formula, case, theory, remark, effective electron–electron correlation energy U [eV]
peroxide defect formed by hole self-trapping (charge state +2) in a-InGaZnO4 (cooling rate 3 K/ps), "within a few Å of an O site at EV, original bond distances 1.82 Å (Ga–O) and 1.98/2.02/2.11 Å (Zn–O)", HSE06 (relaxed in HSE06), "a learned potential made the glass; not checked against measurements, and a related check on crystals missed; one site in one model", -0.61